First-principles data

Q: What does LAK on r2SCAN geometries give for a Ga atom (bonded to 4 O; 3.19 Å from the defect) at an O vacancy (charge +2; the missing O was bonded to 2 In, 1 Ga and 1 Zn; nearest metals Ga at 2.1 Å, In at 2.2 Å, In at 2.7 Å, Zn at 2.9 Å and Ga at 3.1 Å) in low-density a-InGaZnO₄ model with ρ = 4.75 g·cm⁻³ (remark: such values missed their lab check; a learned potential made the glass; includes a lasting rearrangement of the glass)?
A: The C_Q(⁷¹Ga) is 24.2 MHz.